{"formula": "Ca4Al6O13", "sg": "I-43m", "case": "(110) surface", "xc": "r2SCAN+rVV10", "remark": "a learned potential puts a cut that couldn't be used 1.15 J/m² lower", "electron affinity (semilocal DFT) [eV]": 2.47, "depth of the valence band maximum below the vacuum level in semilocal DFT [eV]": 6.90}
{"formula": "Rb2LiAlAs2", "sg": "Cmce, No. 64", "case": "(010) surface", "xc": "r2SCAN+rVV10", "electron affinity (semilocal DFT) [eV]": -0.37, "depth of the valence band maximum below the vacuum level in semilocal DFT [eV]": 1.61}
{"formula": "AgGa5Te8", "sg": "P-42m, No. 111", "case": "(001) surface", "xc": "r2SCAN+rVV10", "electron affinity (semilocal DFT) [eV]": 4.24, "depth of the valence band maximum below the vacuum level in semilocal DFT [eV]": 4.79}
{"formula": "RaSn2O5", "sg": "C2/c, No. 15", "case": "(001) surface", "xc": "r2SCAN", "electron affinity (semilocal DFT) [eV]": 0.82, "depth of the valence band maximum below the vacuum level in semilocal DFT [eV]": 3.85}
{"formula": "Hg2CdSe2S", "sg": "Cmc2_1, No. 36", "case": "(100) surface", "xc": "r2SCAN+rVV10", "electron affinity (semilocal DFT) [eV]": 5.53, "depth of the valence band maximum below the vacuum level in semilocal DFT [eV]": 5.65}
{"formula": "AlTe", "sg": "P-6m2, No. 187", "case": "(0001) surface", "xc": "r2SCAN+rVV10", "electron affinity (semilocal DFT) [eV]": 3.70, "depth of the valence band maximum below the vacuum level in semilocal DFT [eV]": 4.59}
{"formula": "InCl", "sg": "F-43m, No. 216", "case": "(100) surface", "xc": "r2SCAN+rVV10", "remark": "a learned potential puts a cut that couldn't be used 0.07 J/m² lower; the crystal distorts in a learned potential", "electron affinity (semilocal DFT) [eV]": 2.76, "depth of the valence band maximum below the vacuum level in semilocal DFT [eV]": 5.12}
{"formula": "Sr2HfSiO6", "sg": "Fm-3m, No. 225", "case": "(100) surface", "xc": "r2SCAN", "remark": "from the mean of two faces 2.3 eV apart; about 0.9 eV more on a face of like energy", "electron affinity (semilocal DFT) [eV]": 0.06, "depth of the valence band maximum below the vacuum level in semilocal DFT [eV]": 4.98}
{"formula": "In2IrO6", "sg": "P4_2/mnm, No. 136", "case": "(110) surface", "xc": "r2SCAN+rVV10", "electron affinity (semilocal DFT) [eV]": 6.56, "depth of the valence band maximum below the vacuum level in semilocal DFT [eV]": 6.66}
{"formula": "Cs2RbAl2AsSe3", "sg": "P2_1/m, No. 11", "case": "(10-1) surface", "xc": "r2SCAN+rVV10", "electron affinity (semilocal DFT) [eV]": 0.62, "depth of the valence band maximum below the vacuum level in semilocal DFT [eV]": 2.77}
{"formula": "MgZn3Se4", "sg": "P-43m", "case": "(110) surface", "xc": "r2SCAN+rVV10", "electron affinity (semilocal DFT) [eV]": 3.99, "depth of the valence band maximum below the vacuum level in semilocal DFT [eV]": 6.12}
{"formula": "HgCdGeS4", "sg": "I-4, No. 82", "case": "(001) surface", "xc": "r2SCAN+rVV10", "electron affinity (semilocal DFT) [eV]": 4.26, "depth of the valence band maximum below the vacuum level in semilocal DFT [eV]": 6.10}